Computed values

r2SCAN+rVV10 gives a vacancy of Hf beside a vacancy of S in free-standing monolayer 1T-HfS2 (remark: such values missed their lab check) a transition level above valence band (+2/0) of 0.18 eV, a transition level below conduction band (+2/0) of 1.44 eV, a transition level relative to the vacuum level (+2/0) of -6.53 eV, a transition level above valence band (0/-2) of 1.23 eV, a transition level below conduction band (0/-2) of 0.39 eV and a transition level relative to the vacuum level (0/-2) of -5.48 eV. DD-RSH-CAM gives Pb on Ge's site in rutile GeO2 in P42/mnm (remark: spin-orbit coupling matters here, and is left out; a charge may not be stable; the host's gap may be too wide) a transition level above valence band (+2/0) of 0.11 eV and a transition level below conduction band (+2/0) of 5.12 eV. HSE06 hybrid DFT predicts that a Ru substitutional on Li (RuLi) in ferroelectric LiNbO₃ (remark: less sure for a partly filled d or f shell; a charge may not be stable; an unsure finite-size correction; the carriers may be the host's own; the host's gap is unsure) has a transition level above valence band (+7/+6) of 0.19 eV and a transition level below conduction band (+7/+6) of 5.04 eV. r2SCAN with HSE06 band edges gives W on Sc's site in cubic Sc2O3 in Ia-3 (on the 8a site with 6 O neighbours at a mean 2.12 Å) (remark: spin-orbit coupling matters here, and is left out; less sure for a partly filled d or f shell; the host's gap may be too narrow) a transition level above valence band (+3/+2) of 2.60 eV, a transition level below conduction band (+3/+2) of 3.09 eV, a transition level above valence band (+2/+1) of 3.43 eV, a transition level below conduction band (+2/+1) of 2.26 eV, a transition level above valence band (+1/0) of 3.90 eV and a transition level below conduction band (+1/0) of 1.80 eV.